DFT (PBE) predicts that a (11$\bar{2}$0) surface slab of CaPbTe$_{2}$ (approximately 9 Å thick, {110} in cubic notation) has an EA of 3.24 eV.

r2SCAN meta-GGA predicts that the (110) surface of zinc-blende SiGe (space group F-43m) (9.9 Å film, hydrogen-capped) has an EA of 3.32 eV.

PBE0@PBE predicts that the (11$\bar{2}$0) surface plane of ordered Ga$_{0.5}$Al$_{0.5}$N (space group P3m1, no. 156) (9.4 Å thick) has an EA of 2.75 eV.

TPSS predicts that the (001) surface plane of karrooite (MgTi$_{2}$O$_{5}$) (space group Cmcm, no. 63) (10.1 Å thick) has an EA of 3.80 eV.

PBE+D3(BJ) predicts that a sheet of WO2 (space group R3m) (1 layer) has an EA of 4.97 eV.

revPBE+D3(BJ) gives the (110) surface of chalcopyrite MgSnAs2 (space group I-42d) (4.3 Å film) an EA of 4.04 eV.

PBE+D3(BJ) predicts that a 2D sheet of ordered WSe$_{1.5}$S$_{0.5}$ (space group Cm, no. 8) (N = 2 layers) (remark: doubtful) has an EA of 4.07 eV.

r2SCAN+D3(BJ)-ATM predicts that the (11-20) surface of LaYO3 (space group P-3m1) (7.5 Å film) has an EA of 1.06 eV.

DFT-LDA predicts that a 2D sheet of ordered GaSe$_{0.75}$S$_{0.25}$ (space group Cm, no. 8) (1 monolayer) (remark: doubtful) has an EA of 3.79 eV.

DFT (PBE) gives the (001) surface plane of monoclinic ZrO$_{2}$ (10.4 Å thick) an EA of 3.35 eV. In experiments on ZrO2 (phase not stated), the electron affinity is 2.07 eV.

DFT (PBE) predicts that the (11$\bar{2}$0) surface plane of ordered Ga$_{0.2}$Al$_{0.8}$As (space group R3m, no. 160) (4.1 Å thick) has an EA of 3.69 eV.

HSE06 hybrid DFT predicts that the (11$\bar{2}$0) surface plane of ordered Na$_{0.5}$Li$_{2.5}$P (space group P3m1, no. 156) (10.8 Å thick) has an EA of 2.00 eV.

PBE+D3(BJ) gives a 2D sheet of PbHgSeTe (space group P6$_{3}$mc, no. 186) (1 monolayer) (remark: doubtful) an EA of 5.37 eV.

RPBE gives the (110) surface of MgMnN2 (space group I-42d) (6.4 Å film) (remark: doubtful) an EA of 3.57 eV.

DFT (PBEsol) predicts that the (110) surface plane of GaVS$_{4}$ (space group Cmcm, no. 63) (5.6 Å thick) has an EA of 3.80 eV.

DFT-LDA gives a 2D sheet of In$_{5}$GaSe$_{6}$ (space group Cm, no. 8) (1 monolayer) (remark: doubtful) an EA of 4.65 eV.